An O atom (bonded to 2 In, 1 Ga and 1 Zn at 1.88 to 2.28 Å) (the lower in coupling of 2 such) in amorphous In-Ga-Zn oxide (In:Ga:Zn = 3:1:1) (defect-free, quenched sample 2) was studied in r2SCAN with semicore states (remark: such values missed their lab check; a learned potential made the glass), where its ¹⁷O QCC (C_Q) equals -2.89 MHz.

An O atom (bonded to 2 Ga and 1 Zn at 1.86 to 1.93 Å) in amorphous Ga-Zn oxide (Ga:Zn = 1:1) (defect-free, quenched sample 2) was studied in r2SCAN with semicore states (remark: such values missed their lab check; a learned potential made the glass), where its ¹⁷O QCC (C_Q) equals 4.82 MHz.

An O atom (bonded to 1 In, 1 Ga and 1 Zn; 3.53 Å from the defect) at interstitial H (charge -1; as a hydroxyl; nearest metals Zn at 2.4 Å, Zn at 2.4 Å, In at 2.5 Å, Ga at 2.6 Å and In at 2.6 Å) in amorphous InGaZnO4 (cooled at 270 K/ps) was studied in r2SCAN meta-GGA (remark: such values missed their lab check; a learned potential made the glass; metals trap two of the electrons, and in HSE06 such forms are almost never as stable as charge +1; the sign means little, as η is near 1), where its ¹⁷O QCC (C_Q) equals 5.52 MHz and its electric field gradient asymmetry parameter equals 0.95.

Within HSE06 on r2SCAN geometries, an O atom (bonded to 2 Ga and 1 Zn at 1.85 to 1.94 Å) in a-InGaZnO (In:Ga:Zn = 2:2:1) (defect-free, quenched sample 8) (remark: such values missed their lab check; a learned potential made the glass) is found to have a ¹⁷O QCC (C_Q) of 6.38 MHz.

Within HSE06 on r2SCAN geometries, an O atom (bonded to 2 In and 2 Zn; 2.99 Å from the defect) at interstitial H (charge -1; as a hydroxyl; nearest metals In at 2.6 Å, In at 2.7 Å, Zn at 2.8 Å, Ga at 2.8 Å and Zn at 3.2 Å) in a-InGaZnO (In:Ga:Zn = 2:1:1) (remark: such values missed their lab check; a learned potential made the glass; it may ionize in a larger cell; metals trap two of the electrons, and in HSE06 such forms are almost never as stable as charge +1) is found to have a ¹⁷O QCC (C_Q) of 2.07 MHz.

An O atom (bonded to 1 In and 2 Ga; to 1 In and 3 Ga without the defect; 2.72 Å from the defect) at an O vacancy (charge +2; the missing O was bonded to 2 In and 2 Ga; nearest metals Ga at 2.0 Å, In at 2.4 Å, In at 3.0 Å, Ga at 3.1 Å and In at 3.3 Å) in amorphous ternary oxide containing indium and gallium in a mole ratio of 1 to 5 was studied in r2SCAN meta-GGA (remark: such values missed their lab check; a learned potential made the glass; includes a lasting rearrangement of the glass), where its ¹⁷O QCC (C_Q) equals -4.47 MHz and its electric field gradient asymmetry parameter equals 0.75.

An O atom (bonded to 1 Ga and 2 Zn; 2.86 Å from the defect) at an O vacancy holding one H (charge +1; as H on metal; the missing O was bonded to 4 Zn; nearest metals Zn at 1.8 Å, Zn at 2.0 Å, Zn at 2.5 Å, Zn at 3.0 Å and Ga at 3.0 Å) in amorphous ternary oxide containing gallium and zinc in a mole ratio of 1 to 2 was studied in LAK on r2SCAN geometries (remark: such values missed their lab check; a learned potential made the glass), where its ¹⁷O QCC (C_Q) equals 4.98 MHz.

Within LAK on r2SCAN geometries, an O atom (bonded to 4 In; 3.98 Å from the defect) (the lower in coupling of 2 such) at an O vacancy holding one H (charge +1; as H on metal; the missing O was bonded to 3 In; nearest metals In at 2.3 Å, In at 2.7 Å, In at 2.8 Å, In at 2.8 Å and In at 3.6 Å) in In2O3 in the amorphous state (remark: such values missed their lab check; a learned potential made the glass) is found to have a ¹⁷O QCC (C_Q) of -1.94 MHz.

An O atom (bonded to 3 Ga; 3.77 Å from the defect) (the higher in coupling of 2 such) at interstitial H (charge +1; as a hydroxyl; nearest metals Ga at 2.5 Å, Ga at 2.7 Å, Ga at 2.8 Å, Ga at 2.8 Å and Ga at 2.8 Å) in Ga2O3 in the amorphous state was studied in r2SCAN meta-GGA (remark: such values missed their lab check; a learned potential made the glass), where its ¹⁷O QCC (C_Q) equals 6.24 MHz and its electric field gradient asymmetry parameter equals 0.31.

An O atom (bonded to 1 In, 1 Ga and 2 Zn; 3.25 Å from the defect) at an O vacancy (charge +2; the missing O was bonded to 1 Ga and 2 Zn; nearest metals Zn at 2.4 Å, Zn at 2.5 Å, Ga at 3.0 Å, Zn at 3.6 Å and Zn at 3.6 Å) in a-InGaZnO (In:Ga:Zn = 1:1:2) was studied in HSE06 on r2SCAN geometries (remark: such values missed their lab check; a learned potential made the glass), where its ¹⁷O QCC (C_Q) equals -3.26 MHz.

Within r2SCAN meta-GGA, an O atom (bonded to 2 Ga and 1 Zn at 1.83 to 2.06 Å) in amorphous In-Ga-Zn oxide (In:Ga:Zn = 1:3:2) (defect-free, quenched sample 4) (remark: such values missed their lab check; a learned potential made the glass) is found to have a ¹⁷O QCC (C_Q) of 5.35 MHz and an electric field gradient asymmetry parameter of 0.53.

Within LAK on r2SCAN geometries, an O atom (bonded to 1 In, 1 Ga and 2 Zn; 3.09 Å from the defect) at interstitial H (charge -1; as a hydroxyl; nearest metals Ga at 2.3 Å, Zn at 2.5 Å, Zn at 2.5 Å, Zn at 2.5 Å and Ga at 2.6 Å) in amorphous In-Ga-Zn oxide (In:Ga:Zn = 4:2:3) (remark: such values missed their lab check; a learned potential made the glass; it may ionize in a larger cell; metals trap two of the electrons, and in HSE06 such forms are almost never as stable as charge +1) is found to have a ¹⁷O QCC (C_Q) of 1.90 MHz.

An O atom (bonded to 2 In and 1 Zn; to 3 In and 1 Zn without the defect; 2.29 Å from the defect) at an O vacancy (charge +2; the missing O was bonded to 2 In and 1 Zn; nearest metals Zn at 2.0 Å, In at 2.4 Å, In at 2.5 Å, In at 3.4 Å and In at 3.5 Å) in a-InGaZnO (In:Ga:Zn = 5:1:3) was studied in LAK on r2SCAN geometries (remark: such values missed their lab check; a learned potential made the glass), where its ¹⁷O QCC (C_Q) equals -3.70 MHz.

Within r2SCAN meta-GGA, an O atom (bonded to 2 Ga and 1 Zn; 2.98 Å from the defect) at an O vacancy holding two H (charge +2; as one H on metal and a hydroxyl; the missing O was bonded to 3 Ga; nearest metals Ga at 1.6 Å, Ga at 2.0 Å, Ga at 2.7 Å, Ga at 3.4 Å and Ga at 3.4 Å) in amorphous ternary oxide containing gallium and zinc in a mole ratio of 2 to 1 (remark: such values missed their lab check; a learned potential made the glass; includes a lasting rearrangement of the glass) is found to have a ¹⁷O QCC (C_Q) of 6.31 MHz and an electric field gradient asymmetry parameter of 0.12.

Within r2SCAN meta-GGA, an O atom (bonded to 1 In and 3 Zn; 2.45 Å from the defect) at an O vacancy holding two H (charge +2; as one H on metal and a hydroxyl; the missing O was bonded to 2 In and 2 Zn; nearest metals In at 2.0 Å, Zn at 2.1 Å, In at 2.7 Å, Zn at 3.3 Å and Zn at 3.4 Å) in amorphous ternary oxide containing indium and zinc in a mole ratio of 2 to 1 (remark: such values missed their lab check; a learned potential made the glass) is found to have a ¹⁷O QCC (C_Q) of -2.21 MHz and an electric field gradient asymmetry parameter of 0.88.

An O atom (of a hydroxyl; neighbours Ga at 1.94 Å (which has 4 O), Zn at 2.04 Å (4 O); H at 0.970 Å; 0.97 Å from the defect) at interstitial H (charge +1; as a hydroxyl; nearest metals Ga at 2.5 Å, Zn at 2.5 Å, In at 3.0 Å, Ga at 3.4 Å and In at 3.4 Å) in a-InGaZnO (In:Ga:Zn = 1:4:1) was studied in HSE06 on r2SCAN geometries (remark: such values missed their lab check; a learned potential made the glass), where its ¹⁷O QCC (C_Q) equals -6.04 MHz and its electric field gradient asymmetry parameter equals 0.58.